Calculated properties

According to DFT (LDA), a 2D sheet of CaBiBS4 (C2/m, monoclinic) (2-layer) has an ionization potential of 6.16 eV. At the DFT (r2SCAN) level, the V_Sc^× defect (next to 2 Sc, 2 Si and 10 Zn) in Sc2Zn3Si (Fmmm, orthorhombic) (simulation box of 36 atoms) shows a mean outward shift of the defect site's first shell of neighbours of -0.056 Å and a largest shift of a host atom of 0.305 Å. According to optB88-vdW, the (001) surface of V3B3C (Cmcm) (7.4 Å film) has a density of states within about 0.2 eV of the Fermi level of 0.563 states/eV per atom. At the r2SCAN+rVV10 level, L12 Ni3Fe (Pm-3m) shows a density of states within about 0.4 eV of the Fermi level of 0.601 states/eV per atom, a spin polarisation near the Fermi level of -56.72 % and a largest spin moment on one atom of 3.198 μB. Measurements on it find an ordered moment of 3.1 μB (single crystal, for Fe, 300 K, atomically ordered, neutron scattering). At the hybrid DFT (HSE06) level, the As_Ge defect in Ta6AlGe (Pm-3, cubic) (1 out of 4) shows a density of states within about 0.4 eV of the Fermi level of 0.851 states/eV per atom. At the DFT (r2SCAN) level, the V_P^× defect in Y2Ir5P2 (P4/mmm, tetragonal) (pure-element reservoirs, 36-atom supercell) shows a formation energy of 3.74 eV. According to DFT (LDA), CaBi2O4 (C2/m) (remark: doubtful: it includes the strain energy of another functional's geometry) has a formation energy of -2.05 eV/atom. According to MACE-MPA-0 (machine-learned potential), the Ga_B defect in BaSrPt8B2 (P6/mmm, hexagonal) (1 out of 6) has a substitution energy of 0.64 eV. At the HSEsol level, Ti substituting for V (site 5 of 5) in V5O12 (P1) (10% Ti) (remark: doubtful) shows a calculated widest gap near the Fermi level of 1.912 eV. At the DFT (LDA) level, a VPt7(100) slab (I4/mmm, tetragonal) (3.9-Å-thick slab) (remark: doubtful: it includes the strain energy of another functional's geometry) shows a surface energy of 2.80 J/m2. At the DFT-PBEsol level, the Cl_F defect in Rb2ScAgF6 (I4/mmm, tetragonal) (1 out of 18) shows a substitution energy of 2.01 eV. At the r2SCAN+D3(BJ) level, the V_Rh^× defect in Ta5NbRh2 (P-4m2, tetragonal) (pure-element reservoirs, 32-atom supercell) shows a formation energy of 5.52 eV. At the MS0 level, the (11-20) surface of SrSnS3 (R-3) (6.8 Å film) shows an electron affinity of 4.28 eV. According to hybrid DFT (HSE06), La2Co2PbGe3Si2 (C2) has a formation energy of -0.42 eV/atom. According to hybrid DFT (HSE06), a (001)-oriented surface of copper(II) hexafluorozirconate (CuZrF6) (C2/m, monoclinic) (8.3-Å-thick slab) (remark: doubtful) has an electron affinity of 5.84 eV. According to hybrid DFT (HSE06), an Al3BN2P2(11-20) slab (P3m1, trigonal) (8.2-Å-thick slab) has a calculated band gap of 1.97 eV. According to DFT-PBEsol, Cu4CoSn2S7 (C2, monoclinic) (remark: not the ground state) has a shear modulus (Hill average) of 29.31 GPa, a Young's modulus (Hill average) of 78.51 GPa, a highest zone-centre vibration of the computed cell of 341.8 cm⁻¹, a largest spin moment on one atom of 1.902 μB, a Poisson's ratio (Hill average) of 0.339 and a longitudinal speed of sound in a polycrystal of 4.995 km/s. At the DFT-PBEsol level, Sc2IrNi2Pt (C2/m, monoclinic) (remark: doubtful: the cell and its end members may not have kept one structure) shows an energy of mixing from Sc2IrNi3 and Sc2IrPt3 in the R-3m structure of -52.99 meV/atom. At the DFT (r2SCAN) level, a LaRhCuZn(11-20) slab (R3m, rhombohedral) (6.4-Å-thick slab) shows a surface energy of 1.18 J/m2. At the PET-MAD-S 1.6 (machine-learned potential) level, the V_Bi^× defect in SrAgBiSe3 (P21/m, monoclinic) (pure-element reservoirs, 24-atom supercell) shows a formation energy of 3.36 eV. At the hybrid DFT (HSE06) level, the Au_Pt defect (9-fold site) in HfPtAl (P-62c, hexagonal) (1 out of 12) shows a density of states within about 0.4 eV of the Fermi level of 0.269 states/eV per atom. According to hybrid DFT (HSE06), TiAg8 (I4/mmm, tetragonal) (remark: doubtful: it includes the strain energy of another functional's geometry) has a formation energy of 0.08 eV/atom. According to rVV10, a 2D sheet of TiSnPtSe6 (P312, trigonal) (1 ML) has an ionization potential of 5.75 eV. According to DFT (LDA), the Sn_Al defect (site 6 of 7) in MoAl4 (Cm, monoclinic) (1 out of 24) has a density of states within about 0.4 eV of the Fermi level of 0.306 states/eV per atom.